Calculated properties

| crystal | space group | method | density of states within about 0.2 eV of the Fermi energy [states/eV per atom] | spin polarization ratio near the Fermi energy [%] | maximum spin magnetic moment on a single atom [Bohr magnetons] |
|---|---|---|---|---|---|
| TaCo4Cu | F-43m | TM | 1.030 | -41.41 | 0.848 |